r2SCAN+rVV10 predicts that BeZrB (space group P-6m2) has a D(E) averaged from about 0.4 eV below to about 0.4 eV above EF of 0.385 states/eV per atom.